Calculated properties

revTPSS gives Sc8FeCu2 (No. 12) a density of 4.21 g/cc and a DOS at the Fermi level of 0.53 per eV per atom. DFT (r2SCAN) predicts that a neutral vacant N site (Va_N) in ScZr4N (No. 15) (in the nitrogen-rich limit) has a defect formation enthalpy ΔHf of 4.0 eV. RPBE gives CuAuSn(001) surface (No. 139) a RPBE ΔE_ads(*H) of 0.439 eV, a RPBE-calculated adsorption energy E_ads for CO of -0.02 eV and a difference in adsorption energy (H minus CO) calculated with the RPBE functional of 0.45 eV. DFT (r2SCAN) gives the (100) surface of Hg8Bi (I4/mmm) (remark: perhaps lowered by a distortion) a surface energy per unit area of 0.3 J m⁻².